formula & system & method & remark & segregation energy relative to a substitutional site in bulk WSi₂ (negative = favorable segregation) [eV] \\
\hline
S replacing W at the (211) twin in C11b-structured WSi₂ & substitutional at the most compressed W site, one solute per 0.85 nm² & r²SCAN & not checked against measurements & -0.78 \\